First-principles data

rSCAN run on LaZrMn4 (F-43m), 1 + 1 superlattice (remark: doubtful) finished: volume = 20 Å³ per atom
r2SCAN meta-GGA run on Y8ON (C2), 1 + 1 superlattice finished: energy of formation = -0.9 eV per atom